{"compound": "monoclinic PoTe3Cl4", "space_group": "Cm, no. 8", "method": "r2SCAN+D3(BJ)", "avg. NN distance (Po) [Å]": 2.480, "avg. NN distance (Te) [Å]": 2.729}